Calculations on a surface O atom (bonded to H and 2 Hf; level with the adsorbate-free surface's top heavy atom) beside reacted hexafluoroacetylacetone (enol) (split into C5HF6O2 (on Hf and O) and H (on O)) on HfO2(001) (monoclinic, clean surface) (coverage 0.95 per nm²) with r2SCAN+rVV10 (remark: the surface is metastable, as it has a lower form; other products may be lower) yield a d_O-H of 0.97 Å, a length of the shortest oxygen–hafnium bond of 2.07 Å and an O-Hf bond length (max) of 2.25 Å. Calculations on a surface O atom (bonded to H and Ti, and to Ga of the adsorbate; donating an H bond to O; 0.1 Å below the adsorbate-free surface's top heavy atom) beside the adsorbed product of the step O-H* + GaMe3 → O-GaMe2* + CH4 on hydroxyl-covered anatase TiO2(001) with a terminal OH density of 4.7 × 10¹⁴ cm⁻² (coverage 0.78 per nm²) with r2SCAN+rVV10 (remark: the real surface's full reconstruction is left out; the product may have lower forms) yield a d_O-H of 1.01 Å, a d_O-Ti of 1.86 Å, a substrate–adsorbate bond distance d(O–Ga) of 2.05 Å and a H···acceptor distance of the hydrogen bond donated to O of 1.53 Å. Calculations on an O atom (in a molecule with no bond to the surface; bonded to H and P; donating an H bond to O; one of 2 alike) of intact adsorbed BuPO3H2 on hydroxyl-covered (0001) face of alpha-Al2O3 bearing 15.3 bridged OH groups per square nanometre (coverage 0.73 per nm²) with r2SCAN+rVV10 yield a d_O-H of 1.03 Å, a d_O-P of 1.57 Å, a H···acceptor distance of the hydrogen bond donated to O of 1.54 Å and a height relative to the topmost heavy atom of the surface before adsorption of 2.4 Å. With r2SCAN+rVV10, we obtain for a surface O atom (bonded to H and 2 Zr, and to Hf of the adsorbate; 0.2 Å above the adsorbate-free surface's top heavy atom) beside the adsorbed product of the step O-Hf(NMe2)3* + H2O → O-Hf(NMe2)2(OH)* + HNMe2 (earlier: Hf(NMe2)4 binds at O-H and loses NMe2 as HNMe2) on hydroxylated monoclinic ZrO2(001), with 7.5 bridging OH per nm² (coverage 0.93 per nm²) (remark: the product may have lower forms) a d_O-H of 0.96 Å, a length of the shortest oxygen–zirconium bond of 2.20 Å, an O-Zr bond length (max) of 2.50 Å and a substrate–adsorbate bond distance d(O–Hf) of 2.18 Å.